Computed values

Q: What does AMSET without the carriers' screening of phonons (r2SCAN's bands fitted to HSE06's, with spin-orbit coupling) give for Zn2SiSe4 (I-4) (temperature: 600, bands: hse06, carriers: holes, doping: 19)?
A: The Seebeck coefficient with 10¹⁹ holes per cm³ at 600 K by AMSET is 445 μV/K, the peak power factor with holes at 600 K by AMSET is 14.5 μW/(cm K²), the peak power factor with holes at 600 K by AMSET along the best axis is 17.3 μW/(cm K²), the ratio of the best axis's peak power factor with holes at 600 K by AMSET to the worst axis's at that doping is 1.9 and the peak figure of merit with holes at 600 K for an assumed lattice is 0.52.

Task: estimate the HSE06 result for CdCu2GeS2Te2 (C2, monoclinic).
Answer: theoretical least direct gap 1.10 eV

Task: estimate the r2SCAN result for PPtPu (P63/mmc, hexagonal).
Answer: shear modulus 53 GPa and Young's modulus 140 GPa

Q: What does Boltzmann equation in r2SCAN give for ordered MgSe0.5S0.5 (P-4m2, tetragonal)?
A: The share of the lattice thermal conductivity that is tunnelling between modes at 300 K by the Boltzmann equation in r2SCAN is 0.32 %, the ratio of the best direction's lattice thermal conductivity to the worst's at 300 K by the Boltzmann equation in r2SCAN is 1.29, the lattice thermal conductivity in its worst direction at 300 K by the Boltzmann equation in r2SCAN is 17.15 W/(m K), the mean width of the phonons, as a share of their frequency, at 300 K by the Boltzmann equation in r2SCAN is 0.70 % and the mean lattice thermal conductivity at 300 K by the Boltzmann equation in r2SCAN is 20.44 W/(m K).

Q: What does HSE06, of the electrons alone, at long wavelengths give for HfO4Si (I41/amd, tetragonal)?
A: The birefringence is 0.056 and the refractive index is 1.880.

Task: estimate the TASK result for Sr2Ge (Fm-3m).
Answer: theoretical band gap 0.98 eV

Q: What does G0W0@PBEsol give for Ba5GeBr4 (I4/m) (start: PBEsol)?
A: The quasiparticle weight Z at the Fermi level by G0W0 from PBEsol is 0.65, the narrowing of the bands at the Fermi level by G0W0 from PBEsol is -9 % and the occupied bandwidth by G0W0 from PBEsol is 1.81 eV.

Task: estimate the r2SCAN+U+rVV10 result for Mn3Ni2O8 (C2/m, monoclinic).
Answer: theoretical band gap 1.85 eV

Task: estimate the HSE06 result for In5O12Y3 (Ia-3d, cubic).
Answer: theoretical least direct gap 3.46 eV

Task: estimate the r2SCAN+rVV10 result for AgPt2Se4 (P2/m, monoclinic).
Answer: net moment 0.00 μB/atom

Task: estimate the r2SCAN+rVV10 result for a (10-11)-oriented BaSn2 surface (P-3m1, trigonal).
Answer: work function 3.46 eV

Q: What does r2SCAN+U give for CdCu9K2O26V6 (Pm, monoclinic)?
A: The bulk modulus is 96 GPa.

Task: estimate the Boltzmann equation in the hybrid HSE06+D3 result for GaSiTe (R-3m).
Answer: ratio of the best direction's lattice thermal conductivity to the worst's at 300 K by the Boltzmann equation in HSE06 6.93, share of the lattice thermal conductivity that is tunnelling between modes at 300 K by the Boltzmann equation in HSE06 0.33 %, mean width of the phonons, as a share of their frequency, in HSE06 at 300 K 0.4 %, lattice thermal conductivity in its worst direction at 300 K by the Boltzmann equation in HSE06 4.48 W/(m K) and mean lattice thermal conductivity at 300 K by the Boltzmann equation in HSE06 22.19 W/(m K)

Q: What does r2SCAN give for ordered Mg0.5Zn0.5O (Pna21, orthorhombic) (temperature: 300)?
A: The lattice thermal conductivity in its best direction at 300 K by the Boltzmann equation in r2SCAN is 26.99 W/(m K), the mean lattice thermal conductivity with one isotope of each element at 300 K by the Boltzmann equation in r2SCAN is 26.36 W/(m K), the share of the heat-carrying phonons' scattering that is by four-phonon collisions at 300 K by the Boltzmann equation in r2SCAN is 5.3 %, the free path beyond which half of the heat is carried at 300 K by the Boltzmann equation in r2SCAN is 157.4 nm, the lattice thermal conductivity along a at 300 K by the Boltzmann equation in r2SCAN is 23.59 W/(m K) and the lattice thermal conductivity along b at 300 K by the Boltzmann equation in r2SCAN is 24.30 W/(m K).

Q: What does r2SCAN give for a (0001)-oriented ordered Ga0.5Al0.5O surface (R-3m, rhombohedral) (remark: may be polar)?
A: The surface energy is 1.87 J/m2.

Q: What does r2SCANh give for AgAlMg2Te4 (I-42m, tetragonal)?
A: The energy of formation is -0.79 eV/atom.